DFT results

Compound  System  Functional  Remark  Result
cleavage of the Si–Ge bond by aqueous HF2⁻ in the Si(GeH3)F2-GeH3 cluster model of SiGe  associative pathway, 3 additional explicit waters, etchant concentration 1 mol/L  ωB97M-V/C-PCM//B3LYP-D4  this method missed its lab check; the change with temperature is unreliable; B3LYP-D4 and ωB97M-V disagree, so the saddle may be misplaced; ωB97M-V's barriers for Ge and SiGe are far above those from measured etch rates  log10 of the per-bond transition state theory rate in s⁻¹ at 80 °C in 1 M etchant 5.0
the aqueous cleavage of the Sc-O bond of Sc(OH)2(H2O)-OSc(OH)2(H2O) (a cluster model of Sc2O3) by HF2⁻  3 further explicit waters, etchant at 1 mol/L, a path on which the metal first binds the new group  ωB97M-V/C-PCM//B3LYP-D4  this method missed its lab check; the change with temperature is unreliable; the metal has fewer neighbors than in many solids, so may react far more easily than its film; the metal may hold too few waters; ωB97M-V's barriers on metals are below measured ones; forms with a further bridge, which can be much lower, were left out  log10 of the per-bond transition state theory rate in s⁻¹ at 80 °C in 1 M etchant 2.8
Si–N bond cleavage by H3PO4 together with H3O⁺ in the silicon nitride cluster model Si(NH2)3-NHSiH3 in aqueous solution  associative mechanism, 3 additional explicit waters, preformed etchant complex at 1 mol/L  r2SCAN-D4/SMD//B3LYP-D4  this method missed its lab check; the change with temperature is unreliable; probably overstates the barrier, as another protonated group would leave first; ωB97M-V's Si-N barriers are far below those from measured etch rates  log₁₀(k_TST/s⁻¹) per bond (80 °C, [preassociated etchant] = 1 M) 7.0; log₁₀(k_TST/s⁻¹) per bond (160 °C, [preassociated etchant] = 1 M) 8.2
breaking of the Si-O bond in a cluster model of SiO2, Si(OSiH3)3-OSiH3, by HF with H3O⁺ participation in the aqueous phase  associative mechanism, 3 additional explicit waters, preformed etchant complex at 1 mol/L  PBE0-D3(BJ)/SMD//B3LYP-D4  this method missed its lab check; the change with temperature is unreliable  log₁₀(k_TST/s⁻¹) per bond (80 °C, [preassociated etchant] = 1 M) -1.2
cleavage of the Hf–O bond by aqueous HF2⁻ in the Hf(OH)3-OHf(OH)3 cluster model of HfO2  3 added explicit waters, c(etchant) = 1 mol/L, via initial addition of the new group to the metal  PBE0-D3(BJ)/SMD//B3LYP-D4  this method missed its lab check; the change with temperature is unreliable; the metal has fewer neighbors than in many solids, so may react far more easily than its film; the metal may hold too few waters; ωB97M-V's barriers on metals are below measured ones; forms with a further bridge, which can be much lower, were left out  log10 of the per-bond transition state theory rate in s⁻¹ at 80 °C in 1 M etchant 6.6
breaking of the B-O bond in a cluster model of B2O3, B(OH)2-OB(OH)2, by HF with H3O⁺ participation in the aqueous phase  associative mechanism, 3 additional explicit waters, preformed etchant complex at 1 mol/L  LC-ωPBE-D3(BJ)/SMD//B3LYP-D4  this method missed its lab check; the change with temperature is unreliable  log₁₀(k_TST/s⁻¹) per bond (80 °C, [preassociated etchant] = 1 M) 3.1
Ge–O bond cleavage in Ge(OH)2F-OGe(OH)3 (a cluster model of GeO2) by HCl in aqueous solution  associative mechanism, 3 additional explicit waters, preformed etchant complex at 1 mol/L  r2SCAN-D4/SMD//B3LYP-D4  this method missed its lab check; the change with temperature is unreliable  log₁₀(k_TST/s⁻¹) per bond (80 °C, [preassociated etchant] = 1 M) 7.2
H3PO4-induced Ge-Ge bond breaking in Ge(GeH3)(OH)2-GeH3 (a germanium cluster model) in water  associative pathway, 3 additional explicit waters, etchant concentration 1 mol/L  ωB97M-V/C-PCM//B3LYP-D4  this method missed its lab check; the change with temperature is unreliable; ωB97M-V's barriers for Ge and SiGe are far above those from measured etch rates  log10 of the per-bond transition state theory rate in s⁻¹ at 80 °C in 1 M etchant -10.4; log10 of the per-bond transition state theory rate in s⁻¹ at 160 °C in 1 M etchant -8.3
aqueous cleavage of the In-O bond of In(OH)2(H2O)-OGa(OH)2(H2O) (a cluster model of an oxide of In, Ga, Zn or Sn, such as IGZO or ITO) by oxalic acid  3 added explicit waters, c(etchant) = 1 mol/L, via initial addition of the new group to the metal  PBE0-D3(BJ)/SMD//B3LYP-D4  this method missed its lab check; the change with temperature is unreliable; the metal has fewer neighbors than in many solids, so may react far more easily than its film; the metal may hold too few waters; ωB97M-V's barriers on metals are below measured ones; forms with a further bridge, which can be much lower, were left out  log10 of the per-bond transition state theory rate in s⁻¹ at 80 °C in 1 M etchant 3.2
cleavage of the Si–N bond by aqueous HF2⁻ in the Si(CH3)2(NH2)-NHSiH3 cluster model of SiCN  associative pathway, 3 additional explicit waters, etchant concentration 1 mol/L  LC-ωPBE-D3(BJ)/SMD//B3LYP-D4  this method missed its lab check; the change with temperature is unreliable; probably overstates the barrier, as another protonated group would leave first; ωB97M-V's Si-N barriers are far below those from measured etch rates  log10 of the per-bond transition state theory rate in s⁻¹ at 80 °C in 1 M etchant 1.2
aqueous cleavage of the Si-Si bond of Si(BH3⁻)(SiH3)(OH)-SiH3 (a cluster model of silicon with boron) by HF  3 extra explicit H2O, [etchant] = 1 M, direct route, no adduct  PBE0-D3(BJ)/SMD//B3LYP-D4  this method missed its lab check; the change with temperature is unreliable  log10 of the per-bond transition state theory rate in s⁻¹ at 80 °C in 1 M etchant -3.9
wet-etch step in which aqueous HF cleaves the Ge-H bond of SiGe (modeled as the cluster Ge(SiH3)(OH)2-H)  3 extra explicit H2O, [etchant] = 1 M, direct route, no adduct  LC-ωPBE-D3(BJ)/SMD//B3LYP-D4  this method missed its lab check; the change with temperature is unreliable; a lower path may exist; ωB97M-V's barriers for Ge and SiGe are far above those from measured etch rates  log10 of the per-bond transition state theory rate in s⁻¹ at 80 °C in 1 M etchant -6.5